Calculated properties

With DFT-HSE06, we obtain for Ru on Zr's site in monoclinic ZrO2 (P21/c) (charge -3, spin 1/2, about C1 symmetry, nucleus: Zr with 7 O at 2.12 to 2.30 Å and 1 Ru at 2.68 Å, 2.68 Å from the atom with the most spin) (remark: hardly checked against measurements for such a metal; this charge is never the stable one; the isotropic part is numerically unsure by about 3 MHz; the isotropic part lacks core polarization) an isotropic ⁹¹Zr hyperfine coupling a of 0.80 MHz.